Simulation summary

According to HSE06+D3(BJ), CuSnBi (R-3m) has a computed band gap of 0.00 eV.

According to r²SCAN+rVV10, Sr₂Mo₂NO₅ (P4/mmm) has a density of states within about 0.2 eV of the Fermi energy of 0.237 states/eV per atom.

According to DFT (PBEsol), CoPd₅ (R32) (remark: without LO-TO splitting) has a highest optical phonon frequency at Γ of 239 cm^-1.

At the DFT (PBEsol) level, Mn₂V₂Se₃S₃ (Pm) shows a density of states within about 0.2 eV of the Fermi energy of 0.684 states/eV per atom, an electron spin polarization in an energy window around E_F of -16.81 % and a highest spin moment of any atom of 2.740 μB.

At the PBEsol+DMFT level, CaLaIrCo (Amm2) shows a computed band gap of 0.00 eV.

According to r2SCAN meta-GGA, ZrAg₃S₄ (P-43m) has a Poisson's ratio from the Hill-averaged bulk and shear moduli of 0.334, an aggregate compressional wave velocity V_P of 3.047 km/s, a transverse sound velocity v_t of the polycrystalline aggregate of 1.520 km/s and a θ_D from the mean sound velocity of 166.6 K.

According to HSE06 hybrid DFT, Mg₃Cd₂HgTe₆ (Cm) (-1.5% strain applied along the [100] axis) has a computed band gap of 1.78 eV.

According to HSE06+D3(BJ), HfTi₂S₄Se₂ (P-3m1) has a computed direct gap E_g,dir of 0.832 eV.

At the PET-OMAD-S (machine-learned potential) level, Hg₆SSe₂Te₃ (Pmm2) shows a G_Hill of 9.97 GPa, a polycrystalline Young's modulus (Hill) of 27.86 GPa, a Poisson's ratio from the Hill-averaged bulk and shear moduli of 0.398, an aggregate compressional wave velocity V_P of 2.723 km/s, a transverse sound velocity v_t of the polycrystalline aggregate of 1.122 km/s and a θ_D from the mean sound velocity of 120.3 K.

At the MACE-MPA-0 (machine-learned potential) level, Ta₂CuCo₃Ni₂ (Cmmm) shows an enthalpy of formation of -0.22 eV/atom.

According to DFT (PBEsol), Mo₃Mn₅ (P4/mmm) has a density of states within about 0.2 eV of the Fermi energy of 1.329 states/eV per atom, an electron spin polarization in an energy window around E_F of 47.68 % and a highest spin moment of any atom of 1.868 μB.

At the DFT (PBEsol) level, RaPtCl₆ (R-3m) (remark: doubtful) shows a m_h* (harmonic average over directions) of 2.951 mₑ.

At the DFT-LDA level, K2NbVS4 (P-6m2) shows a lowest q = 0 optical phonon frequency ν_opt (minus sign if imaginary) of 60.57 cm^-1.

According to optPBE-vdW, K2CaHfSe4 (P2/m) has a volume per atom of 28.2 Å³/atom.

At the EAM (force field) level, Pd₃Cu₃Au₂ (Cmmm) shows a volume per atom of 14.3 Å³/atom.

According to TASK, SrTaNO2 (Pmc21) (-2% uniaxial strain along [010]) has a photon energy at which the absorption coefficient reaches 10 μm⁻¹ of 3.590 eV, a reflectance R at λ = 589 nm of 17.77 %, a n at 589 nm of 2.458, an absorption index k at 589 nm of 0.004, a n at 193 nm of 2.281 and an absorption index k at 193 nm of 1.042.